Formula & Space group & Case & Method & Result & observed \\
\hline
fcc Nb & - & - & PBE & mass per unit volume 8.220 g cm⁻³; mean nearest-neighbour distance 2.983 Å; lattice parameter a 4.219 Å; shortest Nb nearest-neighbor distance 2.983 Å & Nb (cubic, Im-3m): density 8.57 g/cm³ (298 K) \\
NbTaC$_2$ & P-3m1 & - & PBEsol & mass per unit volume 10.69 g cm⁻³; mean nearest-neighbour distance 2.258 Å; lattice parameter a 3.110 Å; c 5.523 Å; average Nb-site bond length (6 nearest neighbors) 2.280 Å & - \\
CrAu4 & I4/m & spins alternating (110) planes & PBE & mass per unit volume 16.06 g cm⁻³; mean nearest-neighbour distance 2.864 Å & - \\
ZnSiSb$_2$ & P4/mmm & - & PBEsol & mass per unit volume 6.746 g cm⁻³; mean nearest-neighbour distance 2.983 Å; lattice parameter a 3.525 Å; c 6.674 Å; average Sb-site bond length (14 nearest neighbors) 3.198 Å & - \\